{"compound": "perovskite PbZrO3", "system": "stress-free, space group R3c, pseudocubic axes a ≤ b ≤ c", "method": "r2SCAN+rVV10", "unit-cell dimension a [Å]": 4.152, "b [Å]": 4.152, "c-axis lattice constant [Å]": 4.153, "V_cell/Z [Å³]": 71.61}
{"compound": "molecular O2 trapped interstitially in an amorphous In/Ga/Zn oxide, In:Ga:Zn = 2:3:1", "system": "at a site beside a void where it rests at charge 0 as a triplet O2 molecule, with O bonded to no metal, and O bonded to no metal, Fermi level at the conduction band minimum, against O2 gas", "method": "HISS", "remark": "a learned potential made the glass; not checked against measurements, and a related check on crystals missed; without dispersion; one site in one model; includes a lasting rearrangement of the glass", "charged-state formation energy (q = -1) [eV]": 0.06}
{"compound": "LaAlO3 glass", "system": "reaction La-O + HF → La-F + H-O of one molecule with one La-O bond, at one 2.22 Å bond picked for a low product, with the attacked La bonded to 6 O, and the leaving O to 3 La at angles of 118° and 127° to the bond, before the molecule comes", "method": "r2SCAN+rVV10", "remark": "a learned potential made the glass", "atoms-in-molecules (AIM) charge on the La undergoing attack [e]": 2.17, "leaving O Bader charge [e]": -1.34}
{"compound": "gaseous AuI", "system": "name: gold monoiodide", "method": "binary-encounter-Bethe (BEB) theory on Hartree-Fock orbitals with an ωB97M-V threshold", "remark": "not checked against measurements; its ionization threshold is unsure; Hartree-Fock's electronic state may differ from DFT's", "electron collisional ionisation rate coefficient in a Maxwellian plasma with kT_e = 2 eV [m³/s]": 8e-16, "electron collisional ionisation rate coefficient in a Maxwellian plasma with kT_e = 3 eV [m³/s]": 5e-15, "electron collisional ionisation rate coefficient in a Maxwellian plasma with kT_e = 5 eV [m³/s]": 2.5e-14, "electron collisional ionisation rate coefficient in a Maxwellian plasma with kT_e = 10 eV [m³/s]": 1e-13}
{"compound": "orthorhombic NiSi", "space_group": "Pnma", "system": "one S atom captured by the Si monovacancy, S next to 6 Ni and 2 Si, including the vacancy's formation, S taken from S2 gas, removed Si referred to the pure element", "method": "r2SCAN", "remark": "not checked against measurements", "solution energy without ZPE correction [eV]": 0.49, "heat of solution with zero-point correction [eV]": 0.52}
{"compound": "fluorinated (110) surface of rutile TiO2 carrying 5.2 F/nm² in terminal positions and 5.2 F/nm² in bridging positions", "system": "etch step *TiF + *O + HF(g) + HF(g) → *TiF-F + *O-H + HF(g) (HF splitting its H-F bond over TiF and O, with a second HF as the proton's relay), 1.15 nm² cell", "method": "rev-vdW-DF2//r2SCAN+rVV10", "remark": "not checked against measurements; a better way to the gas may need less; sensitive to the slab's thickness; the surface is metastable, as it has a lower form", "reaction energy of the product desorption step [eV]": 0.32}
{"compound": "reaction Co(tmeda)Cl2* → CoCl2* + tmeda* on Al/Co-terminated CoAl(110)", "system": "tmeda: tetramethylethylenediamine", "method": "rev-vdW-DF2", "remark": "this method missed its lab check; only an estimate, as no saddle converged", "activation energy (Ea) relative to the adsorbed reactant state [eV]": 0.72, "ETS − E(gas-phase reactant) [eV]": -1.33}
{"compound": "CH3NC* -> CH2NC* + H* on δ-Ni2Si(100) with Ni termination, in the b < a < c setting", "method": "rev-vdW-DF2", "transition-state C–H bond length for the bond being broken [Å]": 1.61, "abs(ν_imag) at the TS, rigid slab [cm⁻¹]": 905, "Bader charge on the adsorbate in the transition state (net) [e]": -0.29, "ZPE correction to the forward barrier [eV]": -0.16}
{"compound": "TiN(111), with a full layer of O in the places of the next N, and H on one O in three", "system": "reaction O-H* + MoO2Br2 → O-MoO2Br* + HBr, 0.93 nm² cell", "method": "optB88-vdW//r2SCAN+rVV10", "remark": "r2SCAN+rVV10 missed its lab check on barriers; the path was followed in a higher electronic state", "ETS relative to the separated reactants [eV]": -0.26}
{"compound": "a-InGaZnO (In:Ga:Zn = 4:1:1)", "system": "O atom (bonded to 3 In and 1 Zn; 2.81 Å from the defect) at interstitial H (charge +1; as a hydroxyl; nearest metals Zn at 2.3 Å, In at 2.6 Å, Ga at 2.7 Å, In at 2.7 Å and In at 2.9 Å)", "method": "LAK on r2SCAN geometries", "remark": "such values missed their lab check; a learned potential made the glass; includes a lasting rearrangement of the glass", "nuclear quadrupole coupling constant C_Q of ¹⁷O [MHz]": 2.74}
{"compound": "monoclinic InGaZnO4", "space_group": "P2/m", "system": "Mg(Zn)–Li(Zn), Ga and Zn ordered in rows, charge -1, atom: Li with 5 O at 1.95 to 2.45 Å, part of the defect", "method": "r2SCAN", "ground-state q_Bader(Li) [e]": 0.86}
{"compound": "anatase TiO2 with 1 Zr for Ti in 8 formula units", "system": "(001) film at -2% biaxial strain, space group P2, the ideal anatase cell's axes a ≤ b", "method": "PBEsol", "remark": "the same calculation in r2SCAN+rVV10 missed its lab check; its symmetry isn't settled; r2SCAN+rVV10 missed a lab check of how strain shifts anatase's soft mode", "soft TO mode frequency for E ∥ a [cm⁻¹]": 252, "soft-mode wavenumber along b [cm⁻¹]": 252, "soft-mode frequency ωs in the c direction [cm⁻¹]": 287, "fractional soft-mode contribution to ε_ion along a": 0.24, "soft-mode share of the b-axis lattice permittivity": 0.24, "ratio of the soft-mode dielectric strength to the ionic permittivity along c": 0.45}
{"compound": "ferroelectric orthorhombic HfO2", "system": "Si(Hf)–Mg(Hf), in its lowest form at each charge", "method": "HSE06", "remark": "the supercell may bias an open shell's anisotropy; not checked against measurements", "lowest eigenvalue of the elastic dipole tensor in charge state -3, with the Fermi level at the VBM (positive for lattice expansion) [eV]": 3.8, "middle principal elastic dipole moment at charge -3, Fermi level at VBM (sign convention: positive expands the crystal) [eV]": 11.3, "largest principal value of the elastic dipole tensor in charge state -3 with the Fermi level at the VBM (positive for lattice expansion) [eV]": 14.9}
{"compound": "Cu (111), bare", "system": "RuO4 adsorbed on a full inhibitor layer of benzenethiol (bound by PhSH → C6H5S* + ½ H2; 5.4 per nm²), 1.48 nm² cell", "method": "r2SCAN+rVV10", "remark": "the adsorbed precursor is ionized, so this holds only at about one per cell", "minimum interatomic distance between O of the adsorbed molecule and H of the inhibitor layer [Å]": 2.39, "z(Ru, precursor) − z(top heavy atom, undisturbed layer) [Å]": 2.9, "sum of the Bader net atomic charges over the adsorbed molecule [e]": -0.51}
{"compound": "F segregated at the Σ9 (221)[1-10] symmetric tilt grain boundary in fcc Ir", "system": "one solute atom per 0.89 nm²", "method": "PBEsol", "remark": "only its sign in r2SCAN was checked against measurements", "free-surface minus interface segregation energy per solute atom (Rice-Wang, negative = embrittling), with the most stable site on either fracture surface [eV]": -3.34}
{"compound": "bixbyite In2O3(001) capped with amorphous Al2O3", "system": "O atom (bonded to 3 Al at 1.79 to 1.87 Å; 4.4 Å into the amorphous Al2O3 from the interface) in a stack", "method": "HSE06", "remark": "one small model of the interface", "net charge on O from ground-state IAO population analysis [e]": -0.87}